Calculated properties

Q: What does r²SCAN molecular dynamics give for the recoil ejection of Al from the surface of adsorbate-free Al(111) (outward impulse perpendicular to the surface on the uppermost Al atom with 9 Al–Al bonds to the slab, recoil energy 4.55 eV, 0 K cell of area 0.83 nm², single simulation)?
A: The local magnetic moment in the atomic spheres of the Al at 9.26 fs is 0.00 μ_B, the local magnetic moment in the atomic spheres of the Al at 19.23 fs is 0.00 μ_B, the local magnetic moment in the atomic spheres of the Al at 28.04 fs is 0.00 μ_B, the local magnetic moment in the atomic spheres of the Al at 39.44 fs is 0.00 μ_B, the local magnetic moment in the atomic spheres of the Al at 52.13 fs is 0.00 μ_B and the local magnetic moment in the atomic spheres of the Al at 64.18 fs is 0.00 μ_B.